DFT results

According to RPBE, Mn at the Σ9 (114)[1-10] symmetric tilt grain boundary in bcc Mo (areal solute density 1.19 atoms/nm²) (remark: the same calculation in r2SCAN missed its lab check) has an E_seg at the most stable site (reference: most stable site in bulk Mo, negative = bound) of -0.82 eV.